Calculated properties

## Tb2O3 (P-3m1)
r²SCAN results
remark: 4f moments left out
net spin moment: 0.00 μB per atom

## P₄N₃Cl₁₁ (P1, #1)
r²SCAN results
net spin moment: 0.00 μB per atom

## Ca₆Sb₃As (R3̄c, #167)
r2SCAN+rVV10 results
net spin moment: 0.00 μB per atom

## ytterbium telluride (YbTe) (P6₃/mmc, #194)
GGA-PBE results
net spin moment: 0.00 μB per atom